DFT results

Crystal, Symmetry, System, Functional, Theoretical E_LUMO − E_HOMO [eV]
In4BiTe2, I41/amd, "Cl substituting for Te, 1 in 8", HSE06, 0.000